DFT results

Calculations on tetragonal NiPt4Co [#123] (+0.75% strain applied along the [100] axis) with PBEsol (remark: without LO-TO splitting) yield a top zone-centre optical mode of 251 cm⁻¹.
Calculations on Ag2Bi2O2SSe [P4mm] with r2SCAN+rVV10 (remark: without LO-TO splitting) yield a top zone-centre optical mode of 433 cm⁻¹.
Calculations on InGa3P2Sb2 [P-4m2] with PBEsol (remark: without LO-TO splitting) yield a top zone-centre optical mode of 319 cm⁻¹.
Calculations on orthorhombic SnLa3N [#44] with PBEsol (remark: without LO-TO splitting) yield a top zone-centre optical mode of 430 cm⁻¹.